Calculated properties

formula, symmetry, system, theory, remark, result, measured
Hf2TaSi9C12, P31m, -, GGA-PBE, -, cell volume per atom 11.7 Å3/atom, -
HfZrTi2Ge2Si6, C2, -, PET-OMat-S (machine-learned potential), -, S-wave velocity of the polycrystalline material 3.839 km s⁻¹; elastic Debye temperature θ_D 503.0 K, -
InGaSe2, R3m, "ultrathin sheet, 4-layer stack", r²SCAN, doubtful, E_vac − E_VBM 5.95 eV, -
Zr2Au, I4/mmm, "nickel-for-gold substitution, 1 of 9 replaced", GGA-PBE, -, density of states within about 0.4 eV of the Fermi energy 0.688 states/eV per atom, -
ZnTiMoO6, Cm, "(010) surface, 3.7 Å film", LDA, -, surface energy σ 0.68 J/m², -
Ta2NbC2Si, I4mm, "molybdenum-for-niobium substitution, 1 of 5 replaced", GGA-PBE, -, "unit-cell edge length a 3.086 angstrom; unit-cell parameter c 17.71 angstrom; ⟨d_NN⟩ (dopant site, 5-fold coordination) 2.180 angstrom; ΔV/V (per-atom volumes) -0.625 %", -
chalcopyrite copper indium sulfide(110) surface, I-42d, 7.8 Å slab, HSE06, -, calculated band gap 1.75 eV, "bulk CuInS2 (tetragonal, I-42d): band gap 1.5 eV (direct)"
Zr2S2SeTe, Pm, "ultrathin sheet, 1L nanosheet", LDA, doubtful, density of states within about 0.2 eV of the Fermi energy 0.136 states/eV per atom, -
manganese tungstate(001) surface, P2/c, 5.0 Å slab, MACE-MPA-0 (machine-learned potential), -, surface energy σ 0.85 J/m², -
Pd2Cu3, P4/mmm, "gold-for-copper substitution (site 2 of 4), 16.7% Au-doped", LDA, doubtful, density of states within about 0.4 eV of the Fermi energy 0.481 states/eV per atom, -
Li2TaNbO6, R3, -, GGA-PBE, doubtful: it includes the strain energy of another functional's geometry, heat of formation -2.63 eV atom⁻¹, -
rutile vanadium dioxide(100) surface, P4_2/mnm, 9.1 Å slab, LDA, -, magnetic moment 0.33 μB/atom, -